{"compound": "Ga3In2P3S3", "space_group": "Pm, No. 6", "system": "neutral vacant P site (next to 4 Ga), supercell of 33 atoms", "method": "DFT-PBEsol", "remark": "doubtful", "total magnetic moment per cell [Bohr magnetons]": 0.333, "largest atomic spin magnetic moment [Bohr magnetons]": 0.060}
{"compound": "CsPS3", "space_group": "Immm, No. 71", "system": "Sb on the S site (5-fold site), 1/18 substitution", "method": "HLE17", "total magnetic moment per cell [Bohr magnetons]": 1.002, "largest atomic spin magnetic moment [Bohr magnetons]": 0.388}
{"compound": "InGa4Al3Se8", "space_group": "P3m1", "system": "Si substituting for Al (site 1 of 3), 1 in 12", "method": "r2SCAN+D3(BJ)", "remark": "doubtful: the moment doesn't fit the electron count, so bands are partly filled on this k-mesh", "total magnetic moment per cell [Bohr magnetons]": 0.778, "largest atomic spin magnetic moment [Bohr magnetons]": 0.144}
{"compound": "Sn6SiO8", "space_group": "F-43m, No. 216", "system": "Mn on the Sn site, 16.7% Mn substitution", "method": "mTASK", "total magnetic moment per cell [Bohr magnetons]": 5, "largest atomic spin magnetic moment [Bohr magnetons]": 4.622}
{"compound": "rhombohedral Bi2Se3", "system": "C on the Se site (3-fold site), 4.76% C substitution", "method": "DFT (LDA)", "remark": "doubtful: the moment doesn't fit the electron count, so bands are partly filled on this k-mesh", "total magnetic moment per cell [Bohr magnetons]": 0.570, "largest atomic spin magnetic moment [Bohr magnetons]": 0.265}
{"compound": "SrLaAgSTe2", "space_group": "Cmcm", "system": "Bi substituting for Te, 1 in 12", "method": "vdW-DF", "remark": "doubtful", "total magnetic moment per cell [Bohr magnetons]": 0.293, "largest atomic spin magnetic moment [Bohr magnetons]": 0.126}
{"compound": "Cd4Mg3S6Se", "space_group": "Cm, No. 8", "system": "neutral vacant Cd site (site 4 of 4), supercell of 28 atoms", "method": "DFT-r2SCAN", "total magnetic moment per cell [Bohr magnetons]": 2, "largest atomic spin magnetic moment [Bohr magnetons]": 0.437}
{"compound": "BiScSe3", "space_group": "R3m, No. 160", "system": "Ti on the Sc site, 25% Ti substitution", "method": "PBEsol+SOC", "total magnetic moment per cell [Bohr magnetons]": 0.901, "largest atomic spin magnetic moment [Bohr magnetons]": 0.638, "maximum on-site orbital magnetic moment (absolute value) [Bohr magnetons]": 0.034}
{"compound": "Ga7As5Sb2", "space_group": "Imm2, No. 44", "system": "neutral vacant As site (site 1 of 3), supercell of 28 atoms", "method": "DFT (LDA)", "remark": "doubtful", "total magnetic moment per cell [Bohr magnetons]": 0.232, "largest atomic spin magnetic moment [Bohr magnetons]": 0.057}
{"compound": "benitoite-type BaSi4O9", "system": "Li on the Si site (6-fold site), 1/8 substitution", "method": "DFT-PBEsol", "total magnetic moment per cell [Bohr magnetons]": 3, "largest atomic spin magnetic moment [Bohr magnetons]": 0.301}
{"compound": "rhombohedral graphite (C)", "space_group": "R-3m, No. 166", "system": "substitutional Cl dopant, 1/50 substitution", "method": "DFT-r2SCAN", "remark": "doubtful: the moment doesn't fit the electron count, so bands are partly filled on this k-mesh", "total magnetic moment per cell [Bohr magnetons]": 0.556, "largest atomic spin magnetic moment [Bohr magnetons]": 0.046}
{"compound": "Cd6STe5", "space_group": "P3m1, No. 156", "system": "Bi on the Te site (site 1 of 5), 1/15 substitution", "method": "DFT-r2SCAN", "remark": "doubtful: the moment doesn't fit the electron count, so bands are partly filled on this k-mesh", "total magnetic moment per cell [Bohr magnetons]": 0.556, "largest atomic spin magnetic moment [Bohr magnetons]": 0.145}
{"compound": "HP2-SiS2", "space_group": "P21/c, No. 14", "system": "Na on the Si site (site 3 of 3), 1/12 substitution", "method": "r2SCAN+D3(BJ)", "total magnetic moment per cell [Bohr magnetons]": 1, "largest atomic spin magnetic moment [Bohr magnetons]": 0.278}
{"compound": "Zn4CdMgS6", "space_group": "R3m, No. 160", "system": "In on the Cd site, 1/4 substitution", "method": "DFT-HSE06", "remark": "doubtful", "total magnetic moment per cell [Bohr magnetons]": 0.500, "largest atomic spin magnetic moment [Bohr magnetons]": 0.125}
{"compound": "LiNbO3-type TiMgO3", "system": "Na on the Ti site, 1/8 substitution", "method": "WC", "total magnetic moment per cell [Bohr magnetons]": 3, "largest atomic spin magnetic moment [Bohr magnetons]": 0.642}
{"compound": "FeSnMgF6", "space_group": "C2, No. 5", "system": "neutral interstitial O, supercell of 27 atoms", "method": "DFT-r2SCAN", "total magnetic moment per cell [Bohr magnetons]": 14, "largest atomic spin magnetic moment [Bohr magnetons]": 4.010}
{"compound": "FeAsO4", "space_group": "C2", "system": "neutral Fe vacancy, 24-atom cell", "method": "DFT-r2SCAN", "total magnetic moment per cell [Bohr magnetons]": 4, "largest atomic spin magnetic moment [Bohr magnetons]": 3.896}
{"compound": "cubic MnRbCl3", "system": "neutral vacant Mn site, supercell of 40 atoms", "method": "DFT-r2SCAN", "total magnetic moment per cell [Bohr magnetons]": 2.999, "largest atomic spin magnetic moment [Bohr magnetons]": 4.441}
{"compound": "AlAu5Mn", "space_group": "P4/mmm, No. 123", "system": "Re on the Mn site, 1/4 substitution", "method": "DFT-r2SCAN", "remark": "doubtful", "total magnetic moment per cell [Bohr magnetons]": 2.297}
{"compound": "ceria (CeO2)", "system": "C on the O site, 6.25% C substitution", "method": "SCAN+rVV10", "total magnetic moment per cell [Bohr magnetons]": 2, "largest atomic spin magnetic moment [Bohr magnetons]": 0.814}
{"compound": "Ni4Ti3HfSi4", "space_group": "P-43m, No. 215", "system": "neutral antisite Ni on the Ti sublattice, supercell of 24 atoms", "method": "DFT-PBEsol", "remark": "doubtful: the moment doesn't fit the electron count, so bands are partly filled on this k-mesh", "total magnetic moment per cell [Bohr magnetons]": 2.487, "largest atomic spin magnetic moment [Bohr magnetons]": 0.787}
{"compound": "AlFeLa2O6", "space_group": "I4/m, No. 87", "system": "neutral vacant Fe site, supercell of 40 atoms", "method": "DFT-r2SCAN", "remark": "not the ground state", "total magnetic moment per cell [Bohr magnetons]": 12, "largest atomic spin magnetic moment [Bohr magnetons]": 3.689}
{"compound": "WMnCa2O6", "space_group": "P21/c, No. 14", "system": "neutral O interstitial, supercell of 40 atoms", "method": "DFT-r2SCAN", "remark": "not the ground state", "total magnetic moment per cell [Bohr magnetons]": 18, "largest atomic spin magnetic moment [Bohr magnetons]": 4.326}
{"compound": "InLa3O6", "space_group": "Cmc21, No. 36", "system": "Cd on the In site, 1/4 substitution", "method": "vdW-DF-cx", "total magnetic moment per cell [Bohr magnetons]": 1, "largest atomic spin magnetic moment [Bohr magnetons]": 0.498}